Within harmonic transition-state theory on r2SCAN+rVV10//rev-vdW-DF2, the O-transfer step from adsorbed CHCCHCO to the Rh(111) surface, CHCCHCO* → CHCCHC* + O* (remark: the same calculation in rev-vdW-DF2 missed its lab check on barriers; the slab's lower magnetic state isn't used) is found to have a base-10 logarithm of the forward reaction rate constant in s⁻¹ at 200 °C of -5.2, a base-10 logarithm of the forward reaction rate constant in s⁻¹ at 300 °C of -2.0, a base-10 logarithm of the forward reaction rate constant in s⁻¹ at 400 °C of 0.2, a log10 of the site-normalized backward rate constant in s⁻¹ at unit coverages, 300 °C of -1.7 and a log10 of the reaction probability per gas-surface collision at 300 °C of 0.0.
the H-transfer step from adsorbed CH3NH to the Mo(110) surface, CH3NH* → CH2NH* + H* was studied in harmonic transition-state theory on r2SCAN+rVV10//rev-vdW-DF2 (remark: the same calculation in rev-vdW-DF2 missed its lab check on barriers), where its base-10 logarithm of the forward reaction rate constant in s⁻¹ at 200 °C equals 7.3, its base-10 logarithm of the forward reaction rate constant in s⁻¹ at 300 °C equals 8.3, its base-10 logarithm of the forward reaction rate constant in s⁻¹ at 400 °C equals 8.9 and its log10 of the site-normalized backward rate constant in s⁻¹ at unit coverages, 300 °C equals 1.1.
Within harmonic transition-state theory on RPBE//rev-vdW-DF2, the F-transfer step from adsorbed CF2 to the Ir(111) surface, CF2* → CF* + F* is found to have a base-10 logarithm of the forward reaction rate constant in s⁻¹ at 200 °C of 8.7, a base-10 logarithm of the forward reaction rate constant in s⁻¹ at 300 °C of 9.5, a base-10 logarithm of the forward reaction rate constant in s⁻¹ at 400 °C of 10.0 and a log10 of the site-normalized backward rate constant in s⁻¹ at unit coverages, 300 °C of 4.2.
Within harmonic transition-state theory on optB88-vdW//rev-vdW-DF2, the surface reaction Ti(CH3)Cl3_ads + H_ads → TiCl3_ads + CH4_ads on Si-terminated C54-TiSi2(111) (remark: the same calculation in rev-vdW-DF2 missed its lab check on barriers) is found to have a log10 k_fwd (s⁻¹ per site, unit coverages) at 200 °C of 3.7, a log10 k_fwd (s⁻¹ per site, unit coverages) at 300 °C of 5.4, a log10 k_fwd (s⁻¹ per site, unit coverages) at 400 °C of 6.6 and a log10 of the site-normalized backward rate constant in s⁻¹ at unit coverages, 300 °C of -2.2.
the O-transfer step from adsorbed RuO(CH2CHCH2) to the Ru(0001) surface, RuO(CH2CHCH2)* → Ru(CH2CHCH2)* + O* was studied in harmonic transition-state theory on RPBE//rev-vdW-DF2, where its base-10 logarithm of the forward reaction rate constant in s⁻¹ at 200 °C equals 12.5, its base-10 logarithm of the forward reaction rate constant in s⁻¹ at 300 °C equals 12.7, its base-10 logarithm of the forward reaction rate constant in s⁻¹ at 400 °C equals 12.8 and its log10 of the site-normalized backward rate constant in s⁻¹ at unit coverages, 300 °C equals 6.8.
Within harmonic transition-state theory on rev-vdW-DF2, the reaction Al(CH3CH(CH2)CH3)2(EtCp)* → Al(CH3CH(CH2)CH3)2* + (EtCp)* on Al/Co-terminated CoAl(110) (remark: this method missed its lab check on barriers; the program warned about an electronic state) is found to have a base-10 logarithm of the forward reaction rate constant in s⁻¹ at 200 °C of 7.2, a base-10 logarithm of the forward reaction rate constant in s⁻¹ at 300 °C of 8.3 and a base-10 logarithm of the forward reaction rate constant in s⁻¹ at 400 °C of 9.0.
Within harmonic transition-state theory on r2SCAN+rVV10//rev-vdW-DF2, the elementary step Mo(NH3)(CO)2* → Mo(CO)2* + NH3* on the Mo/N termination of β-Mo2N(001) (remark: the same calculation in rev-vdW-DF2 missed its lab check on barriers; the surface itself rearranges) is found to have a base-10 logarithm of the forward reaction rate constant in s⁻¹ at 200 °C of -0.5, a base-10 logarithm of the forward reaction rate constant in s⁻¹ at 300 °C of 2.1 and a base-10 logarithm of the forward reaction rate constant in s⁻¹ at 400 °C of 3.9.
Within harmonic transition-state theory on r2SCAN+rVV10//rev-vdW-DF2, the reaction Rh(Me-amd)* + H* → Rh* + HMe-amd* on Al/Rh-terminated RhAl(110) (HMe-amd: N,N'-dimethylacetamidine, Me-amd: N,N'-dimethylacetamidinate) (remark: the same calculation in rev-vdW-DF2 missed its lab check on barriers; the saddle is only one stage's, and another may be higher; a lower path, on which other bonds change too, may exist; DFT didn't follow the whole path) is found to have a log10 k_fwd (s⁻¹ per site, unit coverages) at 200 °C of -2.2, a log10 k_fwd (s⁻¹ per site, unit coverages) at 300 °C of 0.5, a log10 k_fwd (s⁻¹ per site, unit coverages) at 400 °C of 2.5 and a log10 of the site-normalized backward rate constant in s⁻¹ at unit coverages, 300 °C of 7.3.
the dissociation of Al(N(CH3)2)Cl* into AlCl* and N(CH3)2* on Al/Ni-terminated NiAl(110) was studied in harmonic transition-state theory on rev-vdW-DF2 (remark: this method missed its lab check on barriers), where its base-10 logarithm of the forward reaction rate constant in s⁻¹ at 200 °C equals 2.4, its base-10 logarithm of the forward reaction rate constant in s⁻¹ at 300 °C equals 4.3, its base-10 logarithm of the forward reaction rate constant in s⁻¹ at 400 °C equals 5.7 and its log10 of the site-normalized backward rate constant in s⁻¹ at unit coverages, 300 °C equals 11.6.
the reaction Ta(CH3O)* → Ta* + CH3O* on Al-terminated Al3Ta(110) was studied in harmonic transition-state theory on RPBE//rev-vdW-DF2, where its base-10 logarithm of the forward reaction rate constant in s⁻¹ at 200 °C equals -2.2, its base-10 logarithm of the forward reaction rate constant in s⁻¹ at 300 °C equals 0.3, its base-10 logarithm of the forward reaction rate constant in s⁻¹ at 400 °C equals 2.0 and its log10 of the site-normalized backward rate constant in s⁻¹ at unit coverages, 300 °C equals 8.8.
the reaction CHCC* → CH* + C2* on Ni-terminated δ-Ni2Si(100) (axes b < a < c) was studied in harmonic transition-state theory on r2SCAN+rVV10//rev-vdW-DF2 (remark: the same calculation in rev-vdW-DF2 missed its lab check on barriers), where its base-10 logarithm of the forward reaction rate constant in s⁻¹ at 200 °C equals -2.5, its base-10 logarithm of the forward reaction rate constant in s⁻¹ at 300 °C equals 0.2, its base-10 logarithm of the forward reaction rate constant in s⁻¹ at 400 °C equals 2.1 and its log10 of the site-normalized backward rate constant in s⁻¹ at unit coverages, 300 °C equals 4.1.
the O-transfer step from adsorbed CF3C(O)2CHC(O)CF2O to the Cu(111) surface, CF3C(O)2CHC(O)CF2O* → CF2C(O)CHC(CF3)(O)O* + O* was studied in harmonic transition-state theory on optB88-vdW//rev-vdW-DF2 (remark: the same calculation in rev-vdW-DF2 missed its lab check on barriers), where its base-10 logarithm of the forward reaction rate constant in s⁻¹ at 200 °C equals -3.0, its base-10 logarithm of the forward reaction rate constant in s⁻¹ at 300 °C equals -0.2, its base-10 logarithm of the forward reaction rate constant in s⁻¹ at 400 °C equals 1.8 and its log10 of the site-normalized backward rate constant in s⁻¹ at unit coverages, 300 °C equals 9.5.